Calculated properties

According to DFT-r2SCAN, orthorhombic SnAgAu$_{2}$ (Pmmn) has a V$_{zz}$(Au) of -7.02 ×10²¹ V/m², an EFG asymmetry (Au) of 0.39, a magnitude of the Au quadrupole coupling constant of 92.8 MHz, a position of the highest-frequency peak in the gold NQR spectrum of 47.6 MHz and an EFG asymmetry (Ag) of 0.40.

At the DFT-r2SCAN level, tetragonal AuNbTi$_{2}$C (P4/mmm) shows a V$_{zz}$(Au) of 6.21 ×10²¹ V/m², an EFG asymmetry (Au) of 0.00, a magnitude of the Au quadrupole coupling constant of 82.2 MHz and a position of the highest-frequency peak in the gold NQR spectrum of 41.1 MHz.